Simulation summary

## InGaZnO₄ in the amorphous state, O atom (neighbours Ga at 1.84 Å (which has 4 O), Zn at 1.89 Å (3 O), Zn at 2.03 Å (4 O); 3.07 Å from the defect) at interstitial H (charge 0; as H on metal; nearest metals Zn at 1.7 Å, Zn at 1.7 Å, Ga at 3.1 Å, Ga at 3.2 Å and Zn at 3.4 Å)
LAK on r2SCAN geometries results
remark: a learned potential made the glass; the structure isn't a minimum in HSE06; this form is never the stable one in HSE06
s-projected atomic spin population (PAW sphere): 0.002 electrons
l = 1 projected spin population in the atom's PAW augmentation sphere: 0.082 electrons